Calculated properties

When substitutional Sb on the Ge site (site 2 of 2) in monoclinic GeSi2N4 (space group Pm, #6) (1 in every 4 substituted) is calculated with MACE-MPA-0 (machine-learned potential), the ΔE_sub is 3.21 eV.
When substitutional N on the C site (site 2 of 6) in trigonal SnSi5C6 (space group P3m1, #156) (1 in every 24 substituted) is calculated with r²SCAN, the ΔE_sub is 0.14 eV.